Simulation summary

Q: What does HSE06 give for Cr_C in C [Fd-3m] (charge -1, spin 1/2, about D2d symmetry, nucleus: Cr with 12 C at 1.78 to 2.57 Å, part of the defect and with the most spin) (remark: transition-metal guests' couplings missed their lab check; the orbital term is left out, and may be large)?
A: The axial ⁵³Cr hyperfine coupling b (A∥ = a + 2b) is -23.7 MHz.